Computed values

| crystal | space group | system | functional | result | experimental value |
|---|---|---|---|---|---|
| Mg2HgCdTe4 | P3m1 | - | r²SCAN | elastic constant C33 66.15 GPa; elastic constant C44 11.18 GPa; Poisson's ratio (Hill average) 0.346; longitudinal speed of sound in a polycrystal 3.293 km/s; transverse speed of sound in a polycrystal 1.598 km/s; elastic Debye temperature 164.0 K | - |
| Co2AlGa2 | #164 | - | GGA-PBEsol | elastic constant C33 344.0 GPa; elastic constant C44 63.81 GPa; Poisson's ratio (Hill average) 0.286; longitudinal speed of sound in a polycrystal 5.992 km/s; transverse speed of sound in a polycrystal 3.282 km/s; elastic Debye temperature 460.6 K | - |
| Ta6FeSb2 | P-62m | - | HSE | elastic constant C33 274.7 GPa; elastic constant C44 75.36 GPa; Poisson's ratio (Hill average) 0.327; longitudinal speed of sound in a polycrystal 4.628 km/s; transverse speed of sound in a polycrystal 2.346 km/s; elastic Debye temperature 299.9 K | - |
| CuNi2InSb | P3m1 | - | GGA-PBEsol | elastic constant C33 214.6 GPa; elastic constant C44 51.20 GPa; Poisson's ratio (Hill average) 0.323; longitudinal speed of sound in a polycrystal 4.748 km/s; transverse speed of sound in a polycrystal 2.430 km/s; elastic Debye temperature 324.7 K | - |
| Pb4S3 | #166 | - | GGA-PBEsol | elastic constant C33 76.33 GPa; elastic constant C44 22.34 GPa; Poisson's ratio (Hill average) 0.348; longitudinal speed of sound in a polycrystal 2.921 km/s; transverse speed of sound in a polycrystal 1.410 km/s; elastic Debye temperature 158.7 K | - |
| Ca2Ni3 | P-3m1 | - | r²SCAN | elastic constant C33 55.07 GPa; elastic constant C44 8.51 GPa; Poisson's ratio (Hill average) 0.284 | - |
| CsSnBiBr6 | #149 | - | GGA-PBEsol | elastic constant C33 7.92 GPa; elastic constant C44 4.49 GPa; Poisson's ratio (Hill average) 0.386; longitudinal speed of sound in a polycrystal 1.765 km/s; transverse speed of sound in a polycrystal 0.762 km/s; elastic Debye temperature 73.29 K | - |
| LaPt3Ge | #99 | - | HISS | elastic constant C33 236.7 GPa; elastic constant C44 63.51 GPa; Poisson's ratio (Hill average) 0.317; longitudinal speed of sound in a polycrystal 4.059 km/s; transverse speed of sound in a polycrystal 2.103 km/s; elastic Debye temperature 262.1 K | - |
| V6AgSe8 | R-3 | - | GGA-PBEsol | elastic constant C33 208.6 GPa; elastic constant C44 24.67 GPa; Poisson's ratio (Hill average) 0.346; longitudinal speed of sound in a polycrystal 4.223 km/s; transverse speed of sound in a polycrystal 2.048 km/s; elastic Debye temperature 259.9 K | - |
| RuIr2Si2 | P-3m1 | - | GGA-PBEsol | elastic constant C33 322.1 GPa; elastic constant C44 127.9 GPa; Poisson's ratio (Hill average) 0.314; longitudinal speed of sound in a polycrystal 5.561 km/s; transverse speed of sound in a polycrystal 2.896 km/s; elastic Debye temperature 401.4 K | - |
| Ti2FeIr2PdTl2 | #115 | - | HSE | elastic constant C33 276.1 GPa; elastic constant C44 92.36 GPa; Poisson's ratio (Hill average) 0.323; longitudinal speed of sound in a polycrystal 4.607 km/s; transverse speed of sound in a polycrystal 2.354 km/s; elastic Debye temperature 313.8 K | - |
| Pt2Te | #194 | - | GGA-PBEsol | elastic constant C33 229.2 GPa; elastic constant C44 62.85 GPa; Poisson's ratio (Hill average) 0.380; longitudinal speed of sound in a polycrystal 3.936 km/s; transverse speed of sound in a polycrystal 1.733 km/s; elastic Debye temperature 217.6 K | - |
| ZrPd5In | P4/mmm | - | SG4 | elastic constant C33 189.3 GPa; elastic constant C44 81.75 GPa; Poisson's ratio (Hill average) 0.325; longitudinal speed of sound in a polycrystal 4.761 km/s; transverse speed of sound in a polycrystal 2.426 km/s; elastic Debye temperature 314.7 K | - |
| YSc2P3 | #139 | - | GGA-PBEsol | elastic constant C33 233.3 GPa; elastic constant C44 46.54 GPa; Poisson's ratio (Hill average) 0.234; longitudinal speed of sound in a polycrystal 6.875 km/s; transverse speed of sound in a polycrystal 4.050 km/s; elastic Debye temperature 496.5 K | - |
| Nb5Pd2 | #139 | - | r²SCAN | elastic constant C33 263.1 GPa; elastic constant C44 40.30 GPa; Poisson's ratio (Hill average) 0.386; longitudinal speed of sound in a polycrystal 5.133 km/s; transverse speed of sound in a polycrystal 2.209 km/s; elastic Debye temperature 288.2 K | - |
| Ca4SbSe2Cl | #139 | lattice fixed to that of Ca4AsSe2Cl | GGA-PBEsol | elastic constant C33 102.7 GPa; elastic constant C44 21.14 GPa; Poisson's ratio (Hill average) 0.257; longitudinal speed of sound in a polycrystal 4.975 km/s; transverse speed of sound in a polycrystal 2.846 km/s; elastic Debye temperature 320.7 K | - |
| Cd3Zn3S2Se4 | #156 | - | r²SCAN | elastic constant C33 114.5 GPa; elastic constant C44 16.76 GPa; Poisson's ratio (Hill average) 0.344; longitudinal speed of sound in a polycrystal 4.144 km/s; transverse speed of sound in a polycrystal 2.019 km/s; elastic Debye temperature 232.5 K | - |
| Ta4W5 | #139 | - | r²SCAN | elastic constant C33 426.8 GPa; elastic constant C44 78.24 GPa; Poisson's ratio (Hill average) 0.350; longitudinal speed of sound in a polycrystal 4.569 km/s; transverse speed of sound in a polycrystal 2.194 km/s; elastic Debye temperature 287.4 K | - |
| YRh2GaGe | P4/nmm | - | GGA-PBEsol | elastic constant C33 197.9 GPa; elastic constant C44 42.58 GPa; Poisson's ratio (Hill average) 0.380; longitudinal speed of sound in a polycrystal 4.908 km/s; transverse speed of sound in a polycrystal 2.159 km/s; elastic Debye temperature 281.0 K | - |
| Cr4Al | #87 | - | r²SCAN | elastic constant C33 427.1 GPa; elastic constant C44 131.8 GPa; Poisson's ratio (Hill average) 0.262; longitudinal speed of sound in a polycrystal 7.897 km/s; transverse speed of sound in a polycrystal 4.484 km/s; elastic Debye temperature 651.7 K | - |
| 2H-SiC | P63mc | - | r²SCAN | elastic constant C33 577.5 GPa; elastic constant C44 165.7 GPa; Poisson's ratio (Hill average) 0.157; Vickers hardness (empirical estimate) 30.57 GPa; longitudinal speed of sound in a polycrystal 12.43 km/s; transverse speed of sound in a polycrystal 7.925 km/s | SiC (phase not stated): Poisson's ratio 0.17 (ceramic grade SiC-1), hardness 2500 kgf/mm², or 24.52 GPa, longitudinal speed of sound 11.7 km/s (ceramic, armour-grade tile, density 3.155 g/cm3, ultrasonic), transverse speed of sound 7600 m/s, or 7.6 km/s (ceramic, 1.8% porosity) |
| ScPt6Zn | #123 | - | HSEsol | elastic constant C33 336.1 GPa; elastic constant C44 128.2 GPa; Poisson's ratio (Hill average) 0.324; longitudinal speed of sound in a polycrystal 4.593 km/s; transverse speed of sound in a polycrystal 2.342 km/s; elastic Debye temperature 318.2 K | - |
| Nb4MnCrB4 | #83 | - | r²SCAN | elastic constant C33 499.8 GPa; elastic constant C44 232.0 GPa; Poisson's ratio (Hill average) 0.204; longitudinal speed of sound in a polycrystal 8.430 km/s; transverse speed of sound in a polycrystal 5.141 km/s; elastic Debye temperature 753.0 K | - |
| Ta2Ag3 | I4/mmm | - | GGA-PBEsol | elastic constant C33 217.7 GPa; elastic constant C44 88.06 GPa; Poisson's ratio (Hill average) 0.364; longitudinal speed of sound in a polycrystal 4.128 km/s; transverse speed of sound in a polycrystal 1.908 km/s; elastic Debye temperature 249.8 K | - |
| Co2WGe3 | #115 | - | r²SCAN | elastic constant C33 300.1 GPa; elastic constant C44 46.06 GPa; Poisson's ratio (Hill average) 0.332; longitudinal speed of sound in a polycrystal 5.238 km/s; transverse speed of sound in a polycrystal 2.625 km/s; elastic Debye temperature 358.4 K | - |
| CdLa2MnO6 | #148 | - | rVV10 | elastic constant C33 212.6 GPa; elastic constant C44 25.48 GPa; largest spin moment on one atom 2.525 μB; magnetocrystalline anisotropy (positive for an easy axis) 0.008 meV/atom; magnetocrystalline anisotropy per volume (positive for an easy axis) 0.097 MJ/m³; orbital moment of the most magnetic element -0.026 μB | - |
| Sr2SnTe3 | #164 | lattice fixed to that of Ca2SnTe3 | HSE | elastic constant C33 76.23 GPa; elastic constant C44 46.63 GPa; Poisson's ratio (Hill average) 0.290; longitudinal speed of sound in a polycrystal 3.968 km/s; transverse speed of sound in a polycrystal 2.158 km/s; elastic Debye temperature 224.2 K | - |
| HfZrNbSb | #139 | - | GGA-PBEsol | elastic constant C33 231.3 GPa; elastic constant C44 69.74 GPa; Poisson's ratio (Hill average) 0.281; longitudinal speed of sound in a polycrystal 4.745 km/s; transverse speed of sound in a polycrystal 2.618 km/s; elastic Debye temperature 318.7 K | - |
| BeCaO2 | #122 | - | GGA-PBEsol | elastic constant C33 121.6 GPa; elastic constant C44 81.05 GPa; Poisson's ratio (Hill average) 0.327; longitudinal speed of sound in a polycrystal 7.768 km/s; transverse speed of sound in a polycrystal 3.942 km/s; elastic Debye temperature 609.3 K | - |
| TlInF6 | #148 | - | GGA-PBEsol | elastic constant C33 53.17 GPa; elastic constant C44 31.39 GPa; Poisson's ratio (Hill average) 0.143; longitudinal speed of sound in a polycrystal 2.591 km/s; transverse speed of sound in a polycrystal 1.672 km/s; elastic Debye temperature 218.5 K | - |
| Pd5Sn2 | #123 | - | r²SCAN | elastic constant C33 193.2 GPa; elastic constant C44 76.77 GPa; Poisson's ratio (Hill average) 0.340; longitudinal speed of sound in a polycrystal 4.566 km/s; transverse speed of sound in a polycrystal 2.251 km/s; elastic Debye temperature 290.9 K | - |
| Nb3Ru2Mo2 | #166 | - | HSE | elastic constant C33 378.0 GPa; elastic constant C44 117.9 GPa; Poisson's ratio (Hill average) 0.314; longitudinal speed of sound in a polycrystal 6.210 km/s; transverse speed of sound in a polycrystal 3.232 km/s; elastic Debye temperature 430.4 K | - |